Simulation summary

Calculations on ordered In0.625Al0.25Ga0.125Se [C2] with PET-OMat-S (machine-learned potential) yield a volume of 27.7 Å³/atom.
With DFT-r2SCAN, we obtain for VSn2S6 [P-3m1] (external pressure of 2 GPa) (remark: doubtful: the average over energy may be far from the value at the Fermi level itself, and can even change the other way) a density of states within about 0.2 eV of the Fermi level of 0.276 states/eV per atom.
Calculations on lanthanum aluminum oxide [I4/mcm] (+1.5% shear deformation between [110] and [001]) with DFT-r2SCAN yield a mean electron effective mass of 0.62 m_e.
Calculations on platinum(IV) sulfide [P-3m1] with DFT (LDA) yield a lowest optical phonon at the zone centre (negative if imaginary) of 294.9 cm⁻¹.